Simulation summary

At the PET-MAD-S 1.6 (machine-learned potential) level, AlBNSb (space group #25) shows an enthalpy of formation of 0.0 eV atom⁻¹.